formula  space group  case  theory  remark  calculated energy band gap [eV]  experiment
Li$_{3}$CuHgZnSnSiS$_{8}$  No. 1  -  HSE  -  2.1  -
MgGa$_{2}$N$_{2}$  No. 166  -  HSE  -  2.4  -
Ga$_{3}$AsS$_{3}$  No. 7  -  r2SCAN+rVV10  -  2.1  -
Cs8TaNbAs2S6  R3  -  HSE06+D3  -  2.7  -
K$_{3}$LaIrO$_{6}$  No. 167  -  GGA-PBEsol  -  0.5  -
LiCa$_{7}$Cu$_{8}$O$_{16}$  No. 8  -  HSE  -  0.3  -
ThNb2C3  Immm  -  GGA-PBEsol  -  0.0  -
K$_{7}$LiPb$_{8}$O$_{12}$  No. 1  -  G0W0 with spin-orbit coupling  -  2.6  -
MgFeO$_{2}$  No. 14  -  r2SCAN+U  -  2.4  -
Cd$_{2}$Zn$_{2}$PSeSBr  No. 4  -  DD-r2SCANH with spin-orbit coupling  -  2.7  -
YNb3O6  R-3c  -  r²SCAN  -  1.7  -
BaTi6O13  P-1  -  HSE  -  4.3  -
Sc$_{2}$ZrRu$_{2}$CuAg  No. 107  -  r²SCAN  -  0.0  -
MgAl$_{3}$GeAsTe$_{2}$  No. 4  -  HSE  -  1.7  -
Sr$_{3}$Pr$_{4}$O$_{9}$  No. 164  -  r²SCAN  4f levels left out  4.0  -
SrB$_{2}$O$_{2}$S$_{2}$  No. 60  -  HSE  -  5.1  -
SiO$_{2}$ (silica)  No. 229  -  HSE  -  7.2  SiO2 (phase not stated): band gap 9.0 eV (300 K)
Ge$_{3}$Sb$_{4}$O$_{12}$  No. 220  -  HSE  -  4.9  -
Lu$_{2}$Hf$_{3}$Si$_{4}$  No. 62  -  r²SCAN  -  0.0  -
Ca$_{3}$Al$_{4}$O$_{9}$  No. 35  -  HSE  -  5.7  -
Ba12Zr9Mo2O36  Cmmm  -  HSE  -  3.4  -
CuAl$_{3}$  No. 25  non-spin-polarized  r²SCAN  -  0.0  -
CrRu15AlGe15  R3  -  HSE  -  0.6  -
Y$_{2}$Se$_{3}$ (yttrium(III) selenide)  No. 71  -  G0W0 with spin-orbit coupling  -  2.5  -